According to r2SCAN, FeCoB glass (atomic ratio Fe:Co:B = 79:8:13) (remark: a learned potential made the glass) has a Young's modulus of 132.459 GPa.
At the r2SCAN level, Pb1 Y1 Zr2 in Cmcm, No. 63 shows an electrons outside the atoms per formula unit of 0.06.
According to r2SCAN with spin–orbit coupling, Cu1 Dy1 O8 W2 in P-1, No. 2 (remark: The undoped crystal's own electrons and holes change the coefficient by 10 μV/K or more up to 10¹⁸ per cm³ at 900 K, and the second set's often at heavier doping and lower temperature too. Those values hang on the gap, and on giving electrons and holes the same relaxation time. r2SCAN usually makes a gap too narrow. In the DFT code and without spin-orbit coupling, HSE06 gives these bands a gap of 2.37 eV) has a undoped Seebeck coefficient (third, 600 K) of 12 μV/K.
At the r2SCAN with HSE06 band edges level, a F-on-Se antisite in F1 La1 Se1 in P63/mmc, No. 194 (in the growth limit that most favours this defect) (remark: further charges may be stable) shows a formation energy with Fermi level in mid gap of 0.20 eV.
According to r2SCAN, Li4RhZrO6 in C2 has a Curie temperature of 17 K.
At the r2SCAN level, a film of a-Al0.8Ta0.2O1.7 on ML WS2 (remark: a learned potential made the glass; this method failed its lab check) shows an insulator density of 4.182 g/cm³ and an insulator's optical permittivity of 2.951.
According to r2SCAN+rVV10, the GeBi2Te4/BiTeI vdW heterojunction (remark: unreliable, as it has next to no gap) has an interface dipole of -0.006 eV.
At the r2SCAN with spin–orbit coupling level, C1 Co2 in Pnnm, No. 58 shows an orbital moments (spins along c, Co) of 0.030 μB.
According to r2SCAN with spin–orbit coupling, Ca3 I8 V1 in R-3m, No. 166 has an orbital moments (spins along [−0.21 0.21 1], V) of 0.018 μB and an orbital moments (spins along [110], V) of 0.019 μB.
According to r2SCAN with spin–orbit coupling, B6 Cr1 Ta2 in P6/mmm, No. 191 has a magnetic anisotropy constant of -0.38 MJ/m³ and a magnetic anisotropy energy of -0.19 meV per magnetic atom.
At the r2SCAN+rVV10 with HSE06 band edges level, Pnma MoO3(100)/Fm-3m PbS(100) (remark: this method missed its lab check) shows a conduction offset (film less substrate) of 0.27 eV.
At the r2SCAN with spin–orbit coupling level, Co1 Fe1 Ge2 La1 in I-4m2, No. 119 shows an orbital moments (spins along [1 −1 0], Fe) of 0.088 μB, an orbital moments (spins along c, Fe) of 0.061 μB and an orbital moments (spins along c, Co) of 0.091 μB.
At the r2SCAN+rVV10 with HSE06 band edges level, Sc(0001) on SiO2(111) (α-cristobalite structure) shows an electron barrier of 2.01 eV.
At the HSE06 with spin–orbit coupling level, n-type carriers in Cu2 Mo1 Te4 in I-42m, No. 121 shows a Seebeck coefficient at 900 K (doping 1e+18 per cm³) of 104 μV/K, a Seebeck coefficient at 900 K (doping 1e+19 per cm³) of -424 μV/K, a Seebeck coefficient at 900 K (doping 1e+20 per cm³) of -369 μV/K and a Seebeck coefficient at 900 K (doping 1e+21 per cm³) of -190 μV/K.
At the r2SCAN with spin–orbit coupling level, S4 Sn3 in C2/m, No. 12 (remark: The undoped crystal's own electrons and holes change the coefficient by 10 μV/K or more up to 10¹⁸ per cm³ at 600 K and up to 10¹⁹ at 900 K, and the second set's often at heavier doping and lower temperature too. Those values, of which some even have their sign reversed, hang on the gap, and on giving electrons and holes the same relaxation time. r2SCAN usually makes a gap too narrow. HSE06 gives these bands a gap of 0.73 eV) shows a undoped Seebeck coefficient (third, 300 K) of -68 μV/K.
According to r2SCAN with spin–orbit coupling, B1 Co2 Fe1 Hf1 in P4/mmm, No. 123 has a magnetic anisotropy constant of 3.19 MJ/m³, a magnetic anisotropy energy of 1.1 meV per magnetic atom, a magnetic anisotropy field of 27 T, a magnetic hardness parameter of 6.64 and a bound on the energy product of 18 kJ/m³.